A15 Ta₃Au in Pm-3n, +1% axial strain in the [001] direction
functional: HSE06
remark: without LO-TO splitting
highest zone-center phonon: 250 cm⁻¹

orthorhombic Mg₆HgO₇ in Immm
functional: HSE06
theoretical band gap: 2.26 eV

trigonal TiSi₂C₃ in P3m1
functional: optB88-vdW
remark: doubtful
electron effective mass: 1.16 electron masses

PbLa2TiO6 in R-3
functional: PBEsol
static dielectric constant: 81.3

tetragonal CuGaCl₄ in I-4, biaxially strained by +2% in the (001) plane
functional: DD-r2SCANH
theoretical band gap: 5.67 eV

MgMnPt2 in Pmmm
functional: r²SCAN
volume: 15.2 Å³ per atom

monoclinic Sr₂Ag₄Ga₂SnSi in C2
functional: r2SCAN+D3(BJ)-ATM
remark: doubtful: the cell and its end members may not have kept one structure
energy of mixing from SrAg2GaSn and SrAg2GaSi in the Imm2 structure: -3.638 meV/atom

orthorhombic Tl₂Na₂TiTe₄ in C222, using the Cs₂Na₂TiTe₄ cell parameters
functional: HSE06
remark: without LO-TO splitting
highest zone-center phonon: 292 cm⁻¹